Simulation summary

PBEsol predicts that a neutral Sb-on-Au antisite in La2AuSb4 (P-4m2) (28 atoms per supercell, pure elements as reference) (remark: doubtful) has a formation energy of 1.19 eV.
SCAN predicts that the (001) facet of α-magnesium sesquicarbide (9.3-Å-thick slab) has an electron affinity of 2.47 eV.
PBEsol predicts that the (10-10) facet of Mg3PdAl3Ge2 (P-62m) (5.8-Å-thick slab) has a surface energy of 1.07 J/m².
r2SCAN predicts that the (110) facet of Sr2PdAg (Fm-3m) (10.6-Å-thick slab) has a surface energy of 0.56 J/m².